DFT results

Within DFT-PBEsol, HfZr2TiN2 (hafnium zirconium titanium nitride) (space group Amm2, #38) is found to have a density of states within about 0.2 eV of the Fermi level of 0.503 states/eV per atom.
WMoN2 (tungsten molybdenum nitride) (space group Pmma, #51) ([010] axis strained uniaxially by +1%) was studied in DFT (LDA), where its calculated band gap equals 0.00 eV.
the Sr-Hf compound SrHf5 (space group P2/m, #10) ([010] axis strained uniaxially by +2.25%) was studied in DFT (LDA), where its density of states within about 0.2 eV of the Fermi level equals 1.273 states/eV per atom.
Within PBE+D3(BJ), ZrSnSe4 (zirconium tin selenide) (space group P-3m1, #164) (under biaxial strain of +2.4% in the (0001) plane, other dimensions fixed) is found to have a mean distance to the nearest neighbour of 2.726 Å, a shortest distance from Se to its first shell of neighbours of 2.712 Å and a longest distance from Se to its first shell of neighbours of 2.740 Å.
Within PET-OMAD-S (machine-learned potential), LiB (space group P63/mmc) is found to have an energy of formation of -0.13 eV/atom.
Within DFT-PBEsol, TiNbCl6 (titanium niobium chloride) (space group Fm-3m, #225) (at a pressure of 4 GPa) is found to have a volume of 25.4 Å³/atom.
TaNbCo4 (space group P-3m1) was studied in DFT-PBE, where its lattice constant a equals 4.767 Å, its lattice constant c equals 7.729 Å, its density equals 11.13 g/cm³, its mean distance to the nearest neighbour equals 2.500 Å, its shortest distance from Co to its first shell of neighbours equals 2.354 Å and its longest distance from Co to its first shell of neighbours equals 2.413 Å.
Within PET-OMat-S (machine-learned potential), Sn3C2Ge (space group P63mc, #186) is found to have a shear modulus (Hill average) of 35.30 GPa, a Young's modulus (Hill average) of 91.48 GPa, an elastic constant C11 of 114.5 GPa, an elastic constant C12 of 39.16 GPa, an elastic constant C13 of 59.82 GPa and an elastic constant C33 of 134.6 GPa.
Within PET-OMAD-S+D3(BJ) (machine-learned potential), monoclinic InSe ([010] axis strained uniaxially by +2.25%) is found to have a volume of 23.9 Å³/atom.
CdSbInS4 (space group I-4, #82) was studied in PET-OMAD-S (machine-learned potential), where its lowest optical phonon at the zone centre (negative if imaginary) equals 30.31 cm⁻¹.
Measurements on FePt3 (Pm-3m) find an ordered moment of 3.3 μB (Cu3Au type, for Fe, 0 K, saturation moment). Within revPBE, L12 FePt3 (space group Pm-3m, #221) (remark: not the ground state) is found to have a density of states within about 0.2 eV of the Fermi level of 1.014 states/eV per atom, a mean Fermi velocity of 3.269 10⁵ m/s, a spin polarisation near the Fermi level of -33.86 % and a largest spin moment on one atom of 3.363 μB.
Within DFT-PBEsol, TaSbO5 (space group Amm2, #38) is found to have a lowest optical phonon at the zone centre (negative if imaginary) of -29.95 cm⁻¹.